Q: What does CCSD(T)//ωB97X-D3(BJ) give for the gas-phase dissociation AlH2(NHtBu) → AlH(NHtBu) + H (remark: not checked against measurements)?
A: The ΔE_diss(0 K) is 3.64 eV.

Q: What does ωB97M-V//ωB97X-D3(BJ) give for the gas-phase dissociation InMe(OtBu) → In(OtBu) + CH3 (remark: not checked against measurements)?
A: The ΔE_diss(0 K) is 0.68 eV.

Q: What does ωB97M-V//ωB97X-D3(BJ) give for the gas-phase dissociation Rh(hfac)(C2H4) → Rh(hfac) + C2H4 (hfac: hexafluoroacetylacetonato) (remark: not checked against measurements; a ground state's spin is unsure)?
A: The ΔE_diss(0 K) is 1.67 eV.

Task: estimate the PBE0-D3(BJ)//ωB97X-D3(BJ) result for Sb(NH2) → Sb + NH2 (gas phase) (remark: not checked against measurements; a ground state's spin is unsure).
Answer: ΔE_diss(0 K) 2.35 eV

Q: What does r2SCAN-D4//ωB97X-D3(BJ) give for the gas-phase dissociation CCl3I → CCl2I + Cl (remark: not checked against measurements)?
A: The ΔE_diss(0 K) is 2.67 eV.

Task: estimate the PBE0-D3(BJ)//ωB97X-D3(BJ) result for the splitting of SbI(g) into atomic antimony and atomic iodine (remark: not checked against measurements).
Answer: ΔE_diss(0 K) 2.19 eV

Q: What does PBE0-D3(BJ)//ωB97X-D3(BJ) give for the gas-phase dissociation Rh(acac) → Rh + acac (acac: acetylacetonato) (remark: not checked against measurements; a ground state's spin is unsure; an atom's spin-orbit lowering may be too small)?
A: The ΔE_diss(0 K) is 3.22 eV.

Q: What does r2SCAN-D4//ωB97X-D3(BJ) give for the gas-phase dissociation AlMeI2 → AlI2 + CH3 (remark: not checked against measurements)?
A: The ΔE_diss(0 K) is 3.12 eV.

Q: What does PBE0-D3(BJ)//ωB97X-D3(BJ) give for the dissociation of (SiH3)2O into SiH2(OSiH3) and H in the gas phase (remark: not checked against measurements)?
A: The ΔE_diss(0 K) is 3.74 eV.

Q: What does CCSD(T)//ωB97X-D3(BJ) give for the dissociation of PbF3 into PbF2 and F in the gas phase (remark: not checked against measurements)?
A: The ΔE_diss(0 K) is 1.32 eV.

Task: estimate the r2SCAN-D4//ωB97X-D3(BJ) result for the gas-phase dissociation In(iPr-fmd)2 → In(iPr-fmd) + iPr-fmd (iPr-fmd: N,N'-diisopropylformamidinato) (remark: not checked against measurements).
Answer: ΔE_diss(0 K) 1.53 eV

Task: estimate the ωB97M-V//ωB97X-D3(BJ) result for the gas-phase dissociation ZnEt2(NH3) → ZnEt2 + NH3 (remark: not checked against measurements).
Answer: ΔE_diss(0 K) 0.33 eV

Q: What does CCSD(T)//ωB97X-D3(BJ) give for the dissociation of CH3CHF into C2H3F and H in the gas phase (parent molecule: 1-fluoroethyl radical) (remark: not checked against measurements)?
A: The ΔE_diss(0 K) is 1.50 eV.

Task: estimate the B2GP-PLYP-D3(BJ)//ωB97X-D3(BJ) result for the dissociation of CuCl(OH) into Cu(OH) and Cl in the gas phase (remark: not checked against measurements; the double hybrid and the other functionals disagree).
Answer: ΔE_diss(0 K) 2.35 eV

Q: What does B2GP-PLYP-D3(BJ)//ωB97X-D3(BJ) give for the gas-phase dissociation SiF(OEt) → Si(OEt) + F (remark: not checked against measurements)?
A: The ΔE_diss(0 K) is 6.45 eV.

Task: estimate the PBE0-D3(BJ)//ωB97X-D3(BJ) result for the gas-phase dissociation ZnEt(CF3) → Zn(CF3) + C2H5 (remark: not checked against measurements).
Answer: ΔE_diss(0 K) 2.75 eV

Task: estimate the ωB97M-V//ωB97X-D3(BJ) result for the gas-phase dissociation ScCl3(OMe2) → ScCl3 + Me2O (remark: not checked against measurements).
Answer: ΔE_diss(0 K) 1.50 eV

Q: What does PBE0-D3(BJ)//ωB97X-D3(BJ) give for the gas-phase dissociation Ni(allyl)2 → Ni(allyl) + allyl (remark: not checked against measurements)?
A: The ΔE_diss(0 K) is 3.27 eV.

Task: estimate the ωB97M-V//ωB97X-D3(BJ) result for the dissociation of ScCl3(NH3) into ScCl2(NH3) and Cl in the gas phase (remark: not checked against measurements).
Answer: ΔE_diss(0 K) 5.23 eV

Task: estimate the CCSD(T)//ωB97X-D3(BJ) result for W(N2) → W + N2 (gas phase) (remark: not checked against measurements; includes a large, rough spin-orbit shift; a ground state's spin is unsure).
Answer: ΔE_diss(0 K) 0.55 eV

Q: What does ωB97M-V//ωB97X-D3(BJ) give for the dissociation of InFBr into InF and Br in the gas phase (remark: not checked against measurements)?
A: The ΔE_diss(0 K) is 1.20 eV.

Task: estimate the B2GP-PLYP-D3(BJ)//ωB97X-D3(BJ) result for the gas-phase dissociation SiMeCl3 → SiMeCl2 + Cl (remark: not checked against measurements).
Answer: ΔE_diss(0 K) 4.73 eV

Q: What does B2GP-PLYP-D3(BJ)//ωB97X-D3(BJ) give for the dissociation of MoF4 into MoF3 and F in the gas phase (remark: not checked against measurements)?
A: The ΔE_diss(0 K) is 4.51 eV.

Q: What does PBE0-D3(BJ)//ωB97X-D3(BJ) give for the reaction GeO(OH)2(g) → GeO(OH)(g) + OH(g) (remark: not checked against measurements)?
A: The ΔE_diss(0 K) is 3.73 eV.